r2SCAN meta-GGA run on TiCrSn4 in F222 finished: largest atomic moment = 3.20 μB, magnetisation = 0.00 T, size of the spin polarisation at Fermi level = 0.00 %, lead of parallel spins over the best other order = -61 meV per magnetic atom
r²SCAN+rVV10 run on BiPd2Sc in Fm-3m, no. 225 finished: net moment = 0.00 μB per atom
r2SCAN meta-GGA run on boron trisulfide in Cc, no. 9 finished: calculated band gap = 3.10 eV [observed: B2S3 (phase not stated): band gap = 3.7 eV]
r2SCAN meta-GGA run on PtAl4Ge5 in P-3m1 finished: density = 5.36 g/cm³, energy above competing phases = 42 meV/atom, cohesive energy = 4.21 eV/atom, states at Fermi level = 0.20 per eV per atom